At the HSE06 on r2SCAN+rVV10 geometries level, a free-standing (001) film of 6 cation layers cut from polar orthorhombic (Pca21) ZrO2 (polar axis c, with 1 HCl taken up on each face per 27 Å² cell, faces named by its polarization as cut) (remark: not checked against measurements) shows a polymorph energy of the bulk from which the slab was cut, measured from the monoclinic (P21/c) bulk of 62.7 meV per cation.

At the r2SCAN+rVV10 level, a slab model of the tetragonal Hf₀.₅Zr₀.₅O₂ (112) surface (P42/nmc, free-standing, 8 cation layers) (indexed on a 3.6 × 3.6 × 5.2 Å cell, Hf and Zr in alternate planes, with 3 NH3 taken up on each face per 37 Å² cell) (remark: not checked against measurements) shows a polymorph energy of the bulk from which the slab was cut, measured from the monoclinic (P21/c) bulk of 94.9 meV per cation.

According to one-shot HSE06 on r2SCAN+rVV10 orbitals and geometries, a free-standing (100) film of 10 cation layers cut from tetragonal (P42/nmc) HfO2 (indexed on a 3.6 × 3.6 × 5.2 Å cell, bare) (remark: not checked against measurements) has a polymorph energy of the bulk from which the slab was cut, measured from the monoclinic (P21/c) bulk of 155.5 meV per cation.